Simulation summary

Compound; Case; Functional; Remark; Passivation reaction energy (negative if exothermic) exchanging atoms with H2 molecules and O2 molecules (Fermi level at mid-gap of Si0.5Ge0.5) [eV]; Passivation reaction energy (negative if exothermic) from H2O (Fermi level at mid-gap of Si0.5Ge0.5) [eV]
O vacancy with added H and OH near the interface of SiO2 on Si0.5Ge0.5(001) strained to Si; at a depth of 0.3 Å in the Si0.5Ge0.5 from interface 1; HSE; "one site in one model; a lower structure may be missing; not checked against measurements"; -3.78; -1.17